Simulation summary

Cr on the Al site in ordered Ga₀.₁₂₅Al₀.₈₇₅N (Cm, No. 8) (ordered compound, not a random alloy, Wyckoff site 4b, 4 × N at d_avg = 1.89 Å) was studied in r2SCAN, where its shortest Cr–N bond length, q = -1 equals 2.03 Å, its Δr(Cr) from the lattice site, q = -1 equals 0.08 Å, its shortest Cr–N bond length, q = -2 equals 2.09 Å and its Δr(Cr) from the lattice site, q = -2 equals 0.14 Å.